Computed values

SevenNet-0+D3(BJ) (machine-learned potential) predicts that Ba2CaSe3 (P-3m1) has a shear modulus (VRH average) of 20.05 GPa, an E_VRH of 51.96 GPa, an elastic stiffness constant C11 of 65.21 GPa, an elastic stiffness constant C12 of 28.04 GPa, an elastic stiffness constant C13 of 32.86 GPa and an elastic stiffness constant C33 of 63.82 GPa.
PET-OMat-S (machine-learned potential) gives Fe₄Co₃PdB₄ (Amm2) a volume per atom of 9.3 Å^3/atom.